Computed values

Compound	Symmetry	Case	Functional	Remark	Peak τ-scaled power factor σS²/τ at 300 K [×10¹⁰ W/(m K² s)]	Peak τ-scaled power factor σS²/τ at 600 K [×10¹⁰ W/(m K² s)]	Peak τ-scaled power factor σS²/τ at 900 K [×10¹⁰ W/(m K² s)]
Ba$_{3}$Al$_{2}$S$_{6}$	C2/c, no. 15	conduction-band electrons	r2SCAN with spin–orbit coupling	-	7.9	14	18
potassium trivanadate	P2$_{1}$/m, no. 11	holes	r2SCAN with spin–orbit coupling	The holes are so heavy that they may hop rather than move in bands, which the calculation assumes	8.8	12	14
InPO$_{4}$·H$_{2}$O	P$\bar{1}$, no. 2	conduction-band electrons	r2SCAN with spin–orbit coupling	-	2.8	7.8	14
Ba3Si2B6O16	P-1	holes	HSE06 with spin–orbit coupling	The holes are so heavy that they may hop rather than move in bands, which the calculation assumes	6.2	7.0	6.4